DFT results

Calculations on an O atom (bonded to Mo, and to Al of the surface; one of 2 alike) of intact adsorbed MoO2Cl2 on clean NiAl(110) (areal coverage of 1.08 per square nanometer) with PBEsol ΔSCF on r²SCAN+rVV10 geometries (remark: not checked against measurements) yield a BE(O 1s) + Φ(adsorbate-free surface) − BE(O 1s, O bonded to Mo in MoO2Cl2 gas) of -3.50 eV.